NaGeB3 (R-3m), interstitial H by r2SCAN+rVV10, against HSE06's band edges => donor ionisation energy (E_C − E_D) 1.55 eV, E_A − E_V 1.79 eV, depth of the defect's deepest level from the nearer band edge 1.55 eV, formation energy of interstitial H⁺ with the Fermi level at the valence band maximum 0.78 eV
cubic antiperovskite Ca3SnO, H interstitial by r2SCAN, against HSE06's band edges => donor ionisation energy (E_C − E_D) 0.20 eV, depth of the defect's deepest level from the nearer band edge 0.17 eV, E_A − E_V 0.17 eV, formation energy of interstitial H⁺ with the Fermi level at the valence band maximum 1.31 eV
yttrium disilicate (Pnma), N replacing O by r2SCAN, against HSE06's band edges => donor ionisation energy (E_C − E_D) 6.08 eV, N acceptor ionization energy 2.74 eV, depth of the defect's deepest level from the nearer band edge 2.74 eV
B2AsP (Pna21), H interstitial by r2SCAN, against HSE06's band edges => donor ionisation energy (E_C − E_D) 1.28 eV, depth of the defect's deepest level from the nearer band edge 0.62 eV, E_A − E_V 0.62 eV, formation energy of interstitial H⁺ with the Fermi level at the valence band maximum 2.62 eV
Ag2MgSiSe3S (Cm), As replacing Se by r2SCAN, against HSE06's band edges => donor ionisation energy (E_C − E_D) 1.68 eV, depth of the defect's deepest level from the nearer band edge 0.71 eV, depth of the impurity acceptor level above the top of the valence band 1.19 eV
wurtzite-derived cadmium germanium nitride, Cl interstitial by r2SCAN, against HSE06's band edges => donor ionisation energy (E_C − E_D) 0.20 eV, depth of the defect's deepest level from the nearer band edge 0.20 eV
LiCuAl2Se2S2 (C2), As on Se's site by r2SCAN, against HSE06's band edges => donor ionisation energy (E_C − E_D) 2.79 eV, E_A − E_V 1.44 eV, depth of the defect's deepest level from the nearer band edge 1.44 eV, peak position of the acceptor luminescence band 1.52 eV, defect capture barrier E_b (classical) 1.68 eV
TaS2I2 (C2/m), H interstitial by r2SCAN+rVV10, against HSE06's band edges => donor ionisation energy (E_C − E_D) 2.18 eV, E_A − E_V 0.98 eV, depth of the defect's deepest level from the nearer band edge 0.98 eV, formation energy of interstitial H⁺ with the Fermi level at the valence band maximum 1.41 eV
Li2CuI3 (Cmc21), Te replacing I by r2SCAN+rVV10, against HSE06's band edges => donor ionisation energy (E_C − E_D) 4.14 eV, E_A − E_V 1.60 eV, depth of the defect's deepest level from the nearer band edge 1.60 eV, peak position of the acceptor luminescence band 2.32 eV, defect capture barrier E_b (classical) 4.86 eV
Cu2MgSiTe4 (I-42m), H interstitial by r2SCAN+rVV10, against HSE06's band edges => donor ionisation energy (E_C − E_D) 1.10 eV, E_A − E_V 0.47 eV, depth of the defect's deepest level from the nearer band edge 0.47 eV, formation energy of interstitial H⁺ with the Fermi level at the valence band maximum 1.36 eV
orthorhombic perovskite bismuth indate (Pna21), Na interstitial by r2SCAN, against HSE06's band edges => donor ionisation energy (E_C − E_D) 0.85 eV, E_A − E_V 3.44 eV, depth of the defect's deepest level from the nearer band edge 0.85 eV
wadsleyite (magnesium orthosilicate) (Imma), Na interstitial by r2SCAN, against HSE06's band edges => donor ionisation energy (E_C − E_D) 1.19 eV, depth of the defect's deepest level from the nearer band edge 1.19 eV
AgAu2TaSe4 (P-42m), H interstitial by r2SCAN+rVV10, against HSE06's band edges => donor ionisation energy (E_C − E_D) 1.12 eV, E_A − E_V 0.41 eV, depth of the defect's deepest level from the nearer band edge 0.41 eV, formation energy of interstitial H⁺ with the Fermi level at the valence band maximum 1.35 eV
LiZn3InS5 (P1), P on S's site by r2SCAN+rVV10, against HSE06's band edges => donor ionisation energy (E_C − E_D) 2.45 eV, depth of the impurity acceptor level above the top of the valence band 0.94 eV, depth of the defect's deepest level from the nearer band edge 0.94 eV
ordered Mg0.5Zn0.5O (Pna21), H interstitial by r2SCAN, against HSE06's band edges => donor ionisation energy (E_C − E_D) 0.23 eV, E_A − E_V 3.66 eV, depth of the defect's deepest level from the nearer band edge 0.23 eV, formation energy of interstitial H⁺ with the Fermi level at the valence band maximum (H2 gas reference) -1.16 eV
InGa2AlAs4 (Pmn21), H interstitial by r2SCAN+rVV10, against HSE06's band edges => donor ionisation energy (E_C − E_D) 0.77 eV, E_A − E_V 0.65 eV, depth of the defect's deepest level from the nearer band edge 0.65 eV, formation energy of interstitial H⁺ with the Fermi level at the valence band maximum 1.37 eV
Zn2SnGeN4 (Pmn21), C replacing N by r2SCAN, against HSE06's band edges => donor ionisation energy (E_C − E_D) 1.63 eV, depth of the defect's deepest level from the nearer band edge 0.57 eV, depth of the impurity acceptor level above the top of the valence band 1.36 eV
La6SnGe2S14 (P3), interstitial H by r2SCAN, against HSE06's band edges => donor ionisation energy (E_C − E_D) 0.96 eV, E_A − E_V 0.51 eV, depth of the defect's deepest level from the nearer band edge 0.51 eV, formation energy of interstitial H⁺ with the Fermi level at the valence band maximum 0.89 eV
Nd3Ac5O12 (P3m1), O vacancy by r2SCAN, against HSE06's band edges (remark: 4f levels left out) => donor ionisation energy (E_C − E_D) 1.02 eV
CaPbMgTe3 (P3m1), interstitial H by r2SCAN, against HSE06's band edges => donor ionisation energy (E_C − E_D) 0.97 eV, E_A − E_V 0.64 eV, depth of the defect's deepest level from the nearer band edge 0.64 eV, formation energy of interstitial H⁺ with the Fermi level at the valence band maximum (H2 gas reference) 1.34 eV
Bi2WO6 (Aea2), interstitial F by r2SCAN, against HSE06's band edges => donor ionisation energy (E_C − E_D) 1.97 eV, depth of the defect's deepest level from the nearer band edge 1.33 eV, E_A − E_V 1.33 eV
B3AsP2 (Cc), H interstitial by r2SCAN, against HSE06's band edges => donor ionisation energy (E_C − E_D) 1.06 eV, depth of the defect's deepest level from the nearer band edge 0.83 eV, E_A − E_V 1.49 eV, formation energy of interstitial H⁺ with the Fermi level at the valence band maximum 2.25 eV
2H-silicon carbide (P63mc), H interstitial by r2SCAN+rVV10, against HSE06's band edges => donor ionisation energy (E_C − E_D) 1.38 eV, E_A − E_V 1.78 eV, depth of the defect's deepest level from the nearer band edge 1.38 eV, formation energy of interstitial H⁺ with the Fermi level at the valence band maximum 1.39 eV
barium aluminum niobate (P63mc), F interstitial by r2SCAN, against HSE06's band edges => donor ionisation energy (E_C − E_D) 2.08 eV, E_A − E_V 2.21 eV, depth of the defect's deepest level from the nearer band edge 2.08 eV